| crystal | symmetry | system | functional | remark | result |
|---|---|---|---|---|---|
| In-vacancy defect near the interface of pseudomorphically strained In0.5Ga0.5As on InP(001) | - | 2.2 Å into the In0.5Ga0.5As from interface 1, at a site bonded to 4 As | HSE06 | one site in one model; one charge is only metastable; the defect moves or rebonds away from this site; this method missed its lab check | (+2/+1) charge transition level above the VBM of InP 0.06 eV; trap depth below the InP conduction band edge, +2/+1 transition 1.26 eV |
| gas-phase ion-pair formation e⁻ + YCl2(OtBu) → YCl2⁻ + OtBu⁺ (rearranged) + e⁻ | - | - | ωB97M-V//ωB97X-D3(BJ) | not checked against measurements | 0 K thermochemical limit for the reaction 9.43 eV |
| isolated Al adatom on the bare RuAl(110) surface | - | unreacted with the surface | PBEsol | the same calculation in r2SCAN+rVV10 missed its lab check | adsorption energy relative to the isolated gas-phase atom (positive = exothermic) 4.59 eV |
| thermal ALD of Ru on Ru(0001) from Ru(hfac)2(CO)2, then NH3, then H2 | - | doses: 10 Pa for 2 s then 100 Pa for 10 s then 100 Pa for 10 s, with 5 s purges, hfac: hexafluoroacetylacetonate | a mean-field microkinetic model on rev-vdW-DF2 (worse than guessing on published processes) | this model missed its lab check; the model has no sink for the precursor's carbon, so any that stays limits growth; self-limited growth, with solid C favoured; the cycles swing, perhaps falsely, and their mean is taken | net Ru atom uptake per ALD cycle at 300 °C 0.42 atoms/nm² |
| hexagonal La2O3 | #164 | Y–Hf defect pair (Y_{La}–Hf_{La}), charge 0, spin 1/2, about C1 symmetry, nucleus: La with 7 O at 2.34 to 2.67 Å, 6.59 Å from the atom with the most spin | HSE06 | the isotropic part lacks core polarization | smallest-magnitude principal value of the ¹³⁹La hyperfine tensor 18.2 MHz; intermediate-magnitude principal value of the ¹³⁹La hyperfine tensor 19.3 MHz; largest-magnitude principal value of the ¹³⁹La hyperfine tensor 19.8 MHz |
| sinoite (Si2N2O) | - | substitutional Co impurity at the Si site (Co_{Si}), charge -2, spin 3/2, about C1 symmetry, nucleus: Si with 1 O at 1.64 Å and 3 N at 1.65 to 1.75 Å, 3.16 Å from the atom with the most spin | DD-PBE0 on HSE06 geometries | the isotropic part lacks core polarization | isotropic hyperfine interaction with the ²⁹Si nucleus -0.75 MHz; ²⁹Si dipolar hyperfine coupling T (A∥ = a_iso + 2T) -0.38 MHz |
| O vacancy with added N near the interface of orthorhombic Hf0.5Zr0.5O2(100) on amorphous Al2O3 | - | 0.7 Å into the amorphous Al2O3 from interface 1 | r²SCAN | one site in one model; the glass itself may hold the carrier; the passivant doesn't stay bonded at the defect; the same calculation in HSE06 missed its lab check | E_t − E_V (+5/+4, o-Hf0.5Zr0.5O2) 0.65 eV; E_t − E_V (+5/+3, o-Hf0.5Zr0.5O2) 0.62 eV |
| 3C-SiC | F-43m | Mn on Si's site, 3C polytype, charge -2, spin 5/2, about Td symmetry, nucleus: Si with 4 C at 1.82 to 1.90 Å, 3.08 Å from the atom with the most spin, mean of 12 alike | DD-PBE0 on HSE06 geometries | - | N↑ − N↓ in the atom's Voronoi cell 0.027 electrons |
| GaN | - | Mn–Li defect pair (Mn_{Ga}–Li_{Ga}), charge -2, spin 2, about Cs symmetry, nucleus: Ga with 4 N at 1.89 to 1.97 Å, 3.13 Å from the atom with the most spin, mean of 2 alike | PBEsol on HSE06 geometries | - | ⁶⁹Ga quadrupolar coupling constant C_Q -20.6 MHz; N↑ − N↓ in the atom's Voronoi cell 0.010 electrons |
| solid Er(bipy)(C6H9O2)3 (C6H9O2 has SMILES CCC(=O)C=C(C)[O-]) | - | molecular crystal, space group P21/c, 4 formula units per primitive cell | PBE0-D4//rev-vdW-DF2 | the same calculation in rev-vdW-DF2 missed its lab check on differences between like compounds | energy of sublimation in the static-lattice approximation 191.7 kJ/mol; Δ_subH at 298 K (approximated by static Δ_subE − 2RT) 186.8 kJ/mol; D4 London dispersion contribution to the sublimation energy (no vibrations) 193.1 kJ/mol |
| monoclinic HfO2(001) between Ti3AlC(001) electrodes | - | O atom (bonded to 3 Hf at 2.01 to 2.12 Å; 2.9 Å from the defect's centre; 3.4 Å into the monoclinic HfO2(001) from the electrode's outer plane) at N on O's site (1.7 Å into the monoclinic HfO2(001) from the electrode's outer plane) in a stack | PBEsol ΔSCF on r²SCAN geometries | atoms' shifts narrowly missed their lab check; one small model of the interface; atoms move off their sites; the stack's own moments are left out | defect-induced shift in the O 1s binding energy of the same atom -0.13 eV; initial-state O 1s binding energy shift relative to the same atom in the defect-free structure -0.16 eV; final-state term of ΔE_B(O 1s) relative to the same atom in the defect-free model 0.03 eV |
| diffusion of the interstitial B along the Σ5 (310)[001] symmetric tilt grain boundary in CsCl-type RhAl | - | - | RPBE | not checked against measurements | E_seg relative to the same defect in bulk RhAl (negative = bound) -4.00 eV |
| second intermediate in the aqueous cleavage of the Si-N bond of Si(OH)3-NHSi(OH)3 (a cluster model of silicon nitride) by HF2⁻ with NH4⁺ | - | 3 further explicit waters, etchant at 1 mol/L, its parts already together, associative path; at this point: adduct | B3LYP-D4/C-PCM | - | Si-N bond distance (bond to the leaving group) 2.022 Å; silicon–fluorine distance in the new bond 1.691 Å; ∠(new ligand–central atom–leaving group) 176 ° |
| reaction CoO(EtCp)* → CoO* + (EtCp)* on Co(0001) | - | - | rev-vdW-DF2 | this method missed its lab check; the saddle has no imaginary mode on a rigid slab; the barrier may be far too high, as the path may not begin at the reactant's lowest pose | energy barrier for the surface reaction from the adsorbed initial state 0.89 eV |
| TiSi2O6 glass | - | one N2 molecule, at one cell's lowest site, centred 3.01 Å from the nearest atom of the undisturbed glass, closest contact N to O 2.95 Å | r²SCAN+rVV10 | not checked against measurements; a learned potential made the glass | solution energy (relative to the free gas, negative if bound) -0.28 eV; zero-point energy (ZPE) contribution to the energy of solution 0.03 eV |
| surface reaction MoBr4(ads) + Si(ads) → MoBr3(ads) + SiBr(ads) on Mo(110) bearing 10.7 preadsorbed Si per nm² | - | 1.12 nm² cell | optB88-vdW//rev-vdW-DF2 | the same calculation in rev-vdW-DF2 missed its lab check on clean surfaces' barriers; the clean surface was searched harder than the layer; the clean surface's value is doubtful | difference in gas-referenced transition-state energy between the covered and clean surfaces (covered − clean) 3.07 eV |